First-principles data

Within r2SCAN ΔSCF on r2SCAN+rVV10 geometries, an N atom (in C8H25HfN4; bonded to H, 2 C and Hf) of reacted Hf(NMe2)4 (split into C6H18HfN3 (on O) and C2H7N (with H from the slab, with no bond to the surface)) on GaN(10-10) with one OH on each surface Ga atom and one H on each surface N atom (surface coverage 1.01 nm⁻²) (remark: not checked against measurements; other products may be lower) is found to have a N 1s binding energy shift relative to N bonded to 2 C and one Hf in gas-phase TDMAH of 1.50 eV, an initial-state contribution to the N 1s core-level shift relative to N bonded to 2 C and Hf in gas-phase Hf(NMe2)4 of 1.89 eV and a final-state contribution to the N 1s binding energy shift relative to N bonded to 2 C and Hf in gas-phase Hf(NMe2)4 of -0.39 eV.

Within PBEsol ΔSCF on r2SCAN+rVV10 geometries, an N atom (in a molecule with no bond to the surface; bonded to N and 2 C; accepting an H bond from O) of intact adsorbed Me2NNH2 on low-cristobalite SiO2 (101) facet terminated by single silanols at 4.9/nm² (surface coverage 0.61 nm⁻²) (remark: not checked against measurements) is found to have a core-level N 1s binding-energy shift (relative to N bonded to N and 2 C in gaseous Me2NNH2) of 0.98 eV.

Within r2SCAN ΔSCF on r2SCAN+rVV10 geometries, an N atom (in C3H8N; bonded to 2 C, and to Al of the surface) of reacted Hf(NEtMe)4 (split into C9H24HfN3 (on Al and N) and C3H8N (on Al)) on pristine AlN(10-10) (surface coverage 0.59 nm⁻²) (remark: not checked against measurements; other products may be lower) is found to have a change in N 1s binding energy from its value for N bonded to 2 C and one Hf in tetrakis(ethylmethylamido)hafnium(IV) vapour of -0.02 eV, an initial-state contribution to the N 1s core-level shift relative to N bonded to 2 C and Hf in gas-phase Hf(NEtMe)4 of 1.01 eV and a ΔBE_final-state(N 1s) relative to N bonded to 2 C and Hf in TEMAHf(g) of -1.03 eV.

An N atom (in C9H17N2Zr; bonded to 2 C and Zr, and to Hf of the surface; one of 2 alike) of the adsorbed product of the step ZrCp(NMe2)3 → Zr(C5H5)(NMe2)2* + NMe2* on bare (-111) surface of monoclinic HfO2 (surface coverage 0.76 nm⁻²) was studied in HSE06 ΔSCF on r2SCAN+rVV10 geometries (remark: not checked against measurements; the product may have lower forms), where its N 1s CLS relative to gas-phase ZrCp(NMe2)3 reference (N bonded to 2 C and Zr, mean over 3 atoms) equals 0.71 eV.